Crystal, Case, Functional, Remark, Result
LiCeCu2P2, "(11-20) film, about 8 Å thick, with Lu for the outermost Ce", GGA-PBEsol, -, net magnetic moment μ 0.07 μB/atom
Pt₃TeS₅, isolated sheet, SG4, doubtful, conduction band minimum below the vacuum level 4.01 eV